First-principles data

- zinc-blende GaP (space group F-43m, no. 216), hafnium dopant on a gallium site, optimal growth conditions for doping, Hf at -1.82 eV and Ga at 0 eV on a chemical-potential scale where the pure elements are 0: r²SCAN with HSE06 band edges (remark: the defect may not keep this charge in a larger cell; not checked against measurements) formation energy at the VBM for charge state -2 7.77 eV
- YAG (Y3Al5O12) (space group Ia-3d, no. 230), sodium dopant on an aluminum site, Wyckoff 16a site with 6 O neighbours, mean distance 1.92 Å, under the most favourable growth conditions, Δμ_Na = -2.21 eV and Δμ_Al = -6.85 eV relative to the elemental phases: r²SCAN with HSE06 band edges (remark: not checked against measurements) formation energy at the VBM for charge state 0 5.21 eV
- bixbyite In2O3 (space group Ia-3, no. 206), platinum interstitial defect, under the most favourable growth conditions for the dopant, Δμ_Pt = 0 eV relative to the elemental phase: r²SCAN with HSE06 band edges (remark: a lower state may be missing; an unsure finite-size correction; not checked against measurements) formation energy at the VBM for charge state +4 -2.66 eV, formation energy at the VBM for charge state +3 -1.35 eV
- zinc-blende InAs (space group F-43m, no. 216), niobium dopant on an indium site, optimal growth conditions for doping, Nb at -1.37 eV and In at -0.45 eV on a chemical-potential scale where the pure elements are 0: r²SCAN+rVV10 with HSE06 band edges (remark: not checked against measurements) formation energy at the VBM for charge state +2 1.73 eV, formation energy at the VBM for charge state +1 1.88 eV, formation energy at the VBM for charge state 0 2.29 eV, formation energy with the Fermi level at midgap 2.10 eV
- zinc-blende GeSi, tantalum dopant on a silicon site, optimal growth conditions for doping, Ta at -1.38 eV and Si at 0 eV on a chemical-potential scale where the pure elements are 0: r²SCAN with HSE06 band edges (remark: the defect may not keep this charge in a larger cell; not checked against measurements) formation energy at the VBM for charge state -2 7.09 eV, formation energy at the VBM for charge state -3 8.80 eV
- rutile GeO2 (space group P42/mnm), interstitial Si, in the growth that favours it most, with chemical potentials relative to the elements of -3.61 eV for Si: r²SCAN with HSE06 band edges + a hydrogenic model with r²SCAN's band mass (remark: a lower state may be missing; not checked against measurements) formation energy at the VBM for charge state +1 4.01 eV, formation energy at the VBM for charge state 0 7.75 eV
- zinc-blende ZnSe, arsenic interstitial defect, each chemical potential set to the energy per atom of the pure element: HSE06 (remark: a lower state may be missing; the guest may have taken a host atom's site; not checked against measurements) formation energy at the VBM for charge state +3 1.74 eV
- alpha-SnO (space group P4/nmm), Ag on Sn's site, in the growth that favours it most, with chemical potentials relative to the elements of 0 eV for Ag and 0 eV for Sn: r²SCAN+rVV10 with HSE06 band edges (remark: an unsure finite-size correction; not converged with the cell's size; the defect may not keep this charge in a larger cell; not checked against measurements) formation energy at the VBM for charge state -2 2.76 eV
- wurtzite InN, titanium interstitial defect, with Δμ_Ti = -3.77 eV relative to the elemental phase: r²SCAN with HSE06 band edges (remark: an unsure finite-size correction; a lower state may be missing; not checked against measurements) formation energy at the VBM for charge state +4 -0.04 eV, formation energy with the Fermi level at midgap 1.32 eV
- diamond cubic Si (space group Fd-3m), interstitial W, in the growth that favours it most, with chemical potentials relative to the elements of -0.93 eV for W: r²SCAN with HSE06 band edges (remark: a lower state may be missing; not checked against measurements) formation energy at the VBM for charge state +2 3.79 eV, formation energy at the VBM for charge state +1 3.82 eV, formation energy at the VBM for charge state 0 4.24 eV, formation energy at the VBM for charge state -1 5.43 eV, formation energy with the Fermi level at midgap 4.24 eV
- wurtzite ZnO (space group P6_3mc, no. 186), platinum dopant on a zinc site, optimal growth conditions for doping, Pt at 0 eV and Zn at -2.18 eV on a chemical-potential scale where the pure elements are 0: r²SCAN with HSE06 band edges (remark: not checked against measurements) formation energy at the VBM for charge state +2 0.43 eV, formation energy at the VBM for charge state +1 1.30 eV, formation energy at the VBM for charge state 0 3.06 eV, formation energy at the VBM for charge state -1 5.43 eV, formation energy with the Fermi level at midgap 2.57 eV
- 2H-WS2, magnesium dopant on a tungsten site, optimal growth conditions for doping, Mg at -3.38 eV and W at -2.71 eV on a chemical-potential scale where the pure elements are 0: r²SCAN+rVV10 with HSE06 band edges (remark: the defect may not keep this charge in a larger cell; not checked against measurements) formation energy at the VBM for charge state +1 4.13 eV